Simulation summary

Task: estimate the rev-vdW-DF2 result for an ordered monolayer of the alcohol C10H5F17O (R-OH → RO* + ½ H2, R = 1H,1H,2H,2H-perfluorodecyl) on bare Au(111) (3.43 molecules per nm², 1 per cell) (remark: this kind of calculation missed its lab check; such changes were mostly too negative; without the herringbone reconstruction).
Answer: change in work function on coating 0.95 eV

Task: estimate the r2SCAN+rVV10 on rev-vdW-DF2 geometries result for an ordered monolayer of the carboxylic acid C12H24O3 (R-COOH → RCOO* + ½ H2, R = 11-hydroxyundecyl) on uncoated NiAl(110) substrate (coverage 3.46 molecules nm⁻², 2 per surface cell) (remark: this kind of calculation missed its lab check; such changes were mostly too negative).
Answer: change in work function on coating -1.91 eV

Task: estimate the r2SCAN+rVV10 on rev-vdW-DF2 geometries result for an ordered monolayer of the carboxylic acid C13H10O2 (R-COOH → RCOO* + ½ H2, R = biphenyl-4-yl) on clean tantalum (110) surface (coverage 5.21 molecules nm⁻², 2 per surface cell) (remark: this kind of calculation missed its lab check; such changes were mostly too negative; a carboxylate has bent over, and binds through its carbon too).
Answer: change in work function on coating -1.67 eV

Task: estimate the r2SCAN+rVV10 on rev-vdW-DF2 geometries result for an ordered monolayer of the carboxylic acid C7H5F9O2 (R-COOH → RCOO* + H*, R = 1H,1H,2H,2H-perfluorohexyl, H* on a surface anion) on bare α-Al2O3(0001) (3.41 molecules per nm², 2 per cell) (remark: this kind of calculation missed its lab check; such changes were mostly too negative).
Answer: change in work function on coating (the step in the vacuum level, with no band bending) 0.94 eV

Q: What does r2SCAN+rVV10 on rev-vdW-DF2 geometries give for an ordered monolayer of the phosphonic acid C8H19O3P (R-PO(OH)2 → RPO3* + H2, R = octyl) on clean platinum (111) surface (coverage 5 molecules nm⁻², 1 per surface cell) (remark: this kind of calculation missed its lab check; such changes were mostly too negative)?
A: The change in work function on coating is -1.64 eV.

Q: What does rev-vdW-DF2 give for an ordered monolayer of the phosphonic acid C6H7O3P (R-PO(OH)2 → RPO3H* + H*, R = phenyl, H* on a surface anion) on bare hexagonal La2O3(0001) (4.99 molecules per nm², 2 per cell) (remark: this kind of calculation missed its lab check; such changes were mostly too negative; protons moved, so the layer isn't quite the equation's product; includes a rearrangement of the surface)?
A: The change in work function on coating (the step in the vacuum level, with no band bending) is -0.41 eV.

Task: estimate the r2SCAN+rVV10 on rev-vdW-DF2 geometries result for an ordered monolayer of the phosphonic acid C11H25O3P (R-PO(OH)2 → RPO3H* + H*, R = undecyl, H* on a surface anion) on bare wurtzite ZnO(10-10) (2.39 molecules per nm², 2 per cell) (remark: this kind of calculation missed its lab check; such changes were mostly too negative; protons moved, so the layer isn't quite the equation's product).
Answer: change in work function on coating (the step in the vacuum level, with no band bending) -0.06 eV

Task: estimate the optB88-vdW on rev-vdW-DF2 geometries result for an ordered monolayer of the carboxylic acid C11H5F17O2 (R-COOH → RCOO* + ½ H2, R = 1H,1H,2H,2H-perfluorodecyl) on clean aluminum (111) surface (coverage 3.63 molecules nm⁻², 1 per surface cell) (remark: this kind of calculation missed its lab check; such changes were mostly too negative; noisy by about 0.05 eV; a thicker slab binds a little more weakly).
Answer: change in work function on coating 0.49 eV

Q: What does BEEF-vdW on rev-vdW-DF2 geometries give for an ordered monolayer of the sulfonic acid C10H5F17O3S (R-SO3H → RSO3* + ½ H2, R = 1H,1H,2H,2H-perfluorodecyl) on clean cobalt (0001) surface (coverage 3.17 molecules nm⁻², 1 per surface cell) (remark: this kind of calculation missed its lab check; such changes were mostly too negative)?
A: The change in work function on coating is -0.35 eV.

Q: What does r2SCAN+rVV10 on rev-vdW-DF2 geometries give for an ordered monolayer of the phosphonic acid C6H6F9O3P (R-PO(OH)2 → RPO3H* + ½ H2, R = 1H,1H,2H,2H-perfluorohexyl) on clean rhodium (111) surface (coverage 3.22 molecules nm⁻², 2 per surface cell) (remark: this kind of calculation missed its lab check; such changes were mostly too negative)?
A: The change in work function on coating is 0.08 eV.

Task: estimate the BEEF-vdW on rev-vdW-DF2 geometries result for an ordered monolayer of the phosphonic acid C10H6F17O3P (R-PO(OH)2 → RPO3H* + ½ H2, R = 1H,1H,2H,2H-perfluorodecyl) on bare Ni(111) (3.21 molecules per nm², 1 per cell) (remark: this kind of calculation missed its lab check; such changes were mostly too negative).
Answer: change in work function on coating 0.37 eV